DLPNO-CCSD(T)/CBS//B3LYP-D4 plus ωB97M-V/SMD solvation run on the aqueous oxidation of the Si-Si bond of SiH2F-SiH3 (a cluster model of silicon) by H2O2, 3 further explicit waters, etchant at 1 mol/L, multistep oxidation (remark: this method missed its lab check) finished: Gibbs free energy of activation ΔG‡ at 25 °C for the greatest climb from the reactants or any previously reached minimum = 97.9 kJ mol⁻¹, log10(k_Eyring/s⁻¹) per bond at 25 °C with 1 mol/L etchant = -4.4
r2SCAN+rVV10 run on one Al atom on free-standing single-layer h-BN with a tetravacancy (one N and its three neighbours) where O replaces each of the 6 rim atoms (remark: not checked against measurements) finished: activation energy for penetration of the sheet from the site where it lands = 0.58 eV
rev-vdW-DF2 run on α-cristobalite SiO2(101) surface with 4.9 single silanol groups per nm², band of the antisymmetric deformation of CH3 bonded to Si (2 modes per cell) at the reacting site after the step O-H* + SiMe2(NMe2)2 → O-SiMe(NMe2)2* + CH4, 1.6 nm² cell (remark: such values missed their lab check in r2SCAN+rVV10; the product may have lower forms) finished: intensity-weighted mean harmonic frequency = 1404 cm⁻¹
transition-state theory on r2SCAN+rVV10 run on bare molybdenum(110), Mo(CO)6 adsorbed on a full inhibitor layer of benzotriazole (bound by benzotriazole → C6H5N3*; 2.0 per nm²), 1.54 nm² cell (remark: not checked against measurements; with estimated vibrations) finished: E_a(molecular desorption, 250 °C) in the Arrhenius rate law = 0.52 eV, log10(A_des / s⁻¹) for molecular desorption at 250 °C = 16.4, log10 of the first-order rate constant for molecular desorption in s⁻¹ at 150 °C = 10.3, log10 of the first-order rate constant for molecular desorption in s⁻¹ at 250 °C = 11.5, log10 of the first-order rate constant for molecular desorption in s⁻¹ at 350 °C = 12.2
harmonic transition-state theory on RPBE//rev-vdW-DF2 run on SiCl2F2* → SiClF2* + Cl* on the Si/Ti-terminated C54-TiSi2(131) surface (lattice parameters a < b < c) finished: base-10 logarithm of the forward reaction rate constant in s⁻¹ at 200 °C = 9.1, base-10 logarithm of the forward reaction rate constant in s⁻¹ at 300 °C = 9.7, base-10 logarithm of the forward reaction rate constant in s⁻¹ at 400 °C = 10.1, lg(k_rev/s⁻¹) at 300 °C, site-normalised, unit coverages = -7.4, log10 of the reactive uptake coefficient per gas-surface collision at T = 300 °C = -7.3
LAK on r2SCAN geometries run on amorphous ternary oxide containing gallium and zinc in a mole ratio of 5 to 1, Ga atom (neighbours O at 1.88, 1.94, 1.97 and 1.98 Å; H at 1.68 Å; nearest metal Ga at 2.81 Å; 1.68 Å from the defect) at interstitial H (charge -1; as H on metal; nearest metals Ga at 1.7 Å, Ga at 2.0 Å, Ga at 2.5 Å, Zn at 2.9 Å and Ga at 3.1 Å) (remark: such values missed their lab check; a learned potential made the glass; usually not the lowest form at this charge) finished: quadrupole interaction constant C_Q of the ⁷¹Ga nucleus = -10.4 MHz, electric field gradient asymmetry parameter = 0.76
PBEsol ΔSCF on HSE06 geometries run on crystalline Si(001) with a nitrided SiO2 overlayer, O atom (bonded to 2 Si at 1.64 Å with an angle of 133°; 2.9 Å from the defect's centre; 0.2 Å into the amorphous SiO2 from the interface) at a regular Si-Si bond with added F (charge +1; 1.2 Å into the Si from the interface) in a stack (remark: atoms' shifts narrowly missed their lab check; one small model of the interface) finished: O 1s chemical shift relative to the same atom in the absence of the defect = 0.72 eV, ΔE_B^initial(O 1s) vs. the same atom without the defect = 0.57 eV, final-state (screening) contribution to the O 1s binding energy shift relative to the same atom in the defect-free structure = 0.15 eV
HSE06 run on ZrO2 in the monoclinic P21/c phase with cation-site fractions of 6.25% Gd and 3.12% Si and a compensating O-site vacancy fraction of 1.56%, stress-free, one quasi-random Zr29Gd2SiO63 cell (remark: not checked against measurements; 4f levels left out) finished: computed band gap (counting any defect levels) = 5.4 eV